Calculations on FeCo2Cu in P4/mmm with EAM (force field) yield a lowest zone-centre optic mode frequency (negative when imaginary) of 190.1 1/cm.